La6Pd3PtGe4 (space group C2, no. 5); DFT-r2SCAN; mean bond length at the Pd site for 5-fold coordination 2.749 Å; mean bond length at the Pt site for 5-fold coordination 2.744 Å
MnCr2SnO6 (space group R3, no. 146), Fe_Mn, 1 out of 4; DFT-PBEsol; net spin magnetization integrated over the cell 4.999 μ_B; maximum atom-resolved spin moment 4.058 μ_B